triclinic TiGeSn₂S₄Se₄ (P1)
functional: rVV10
remark: doubtful: it relaxed to a cell whose proportions differ from the given one's by over 8%
calculated band gap: 0.00 eV

C15b Laves phase MgCu₄Sn, -2% isotropic strain within the (001) plane
functional: PET-OMAD-S (machine-learned potential)
lowest optical phonon at the zone centre (negative if imaginary): 72.67 cm⁻¹

monoclinic K₂AgTlI₄ (P2/m)
functional: PBEsol
mean electron mass: 0.40 electron masses

trigonal Nb₂PtS₄Se₂ (P3m1)
functional: rVV10
remark: without LO-TO splitting
top optical phonon: 358 cm⁻¹

rhombohedral ordered Mg₀.₄Cd₀.₆S₀.₈Se₀.₂ (R3m), +0.75% isotropic strain within the (101̄0) plane
functional: HSE06
strain normal to the (10-10) plane: -0.761 %

orthorhombic ordered NiGe₀.₅Si₀.₅ (Pmc2₁)
functional: LDA
density of states within about 0.2 eV of the Fermi level: 0.249 states/eV per atom

triclinic Na₂LiInBr₂Cl₄ (P1)
functional: r²SCAN
calculated band gap: 3.94 eV

hexagonal Sc₂TiZn₆ (P6/mmm)
functional: WC
density of states within about 0.2 eV of the Fermi level: 0.726 states/eV per atom
spin polarisation near the Fermi level: -12.09 %
largest spin moment on one atom: 0.453 μB

trigonal ScGaAlN₃ (P3m1), uniaxial [11̄00] strain of -0.5%
functional: LDA
calculated smallest direct gap: 1.875 eV

tetragonal Ga₂SiS (I4̄2d)
functional: PBEsol
volume: 21.7 Å³ per atom

rhombohedral Ba₄As₂HBr (R3̄m), +1.5% isotropic strain within the (0001) plane
functional: r²SCAN
static permittivity: 18.9

cubic AuInGe (F4̄3m)
functional: PET-OMAD-S (machine-learned potential)
elastic constant C11: 65.52 GPa
elastic constant C12: 78.65 GPa
elastic constant C44: -23.62 GPa